Simulation summary

| Crystal | Symmetry | System | Functional | Remark | Result |
|---|---|---|---|---|---|
| F₁₃Li₃S₂Tl₁₂ | P1 | pair in the far arrangement | PBEsol+D3(BJ) | doubtful: it includes the strain energy of another functional's geometry | interaction energy of the pair (negative for attraction) -2.151 eV |
| RuCo2Al | - | (110) film, about 8 Å thick | HSE | - | magnetic moment 1.29 μB/atom |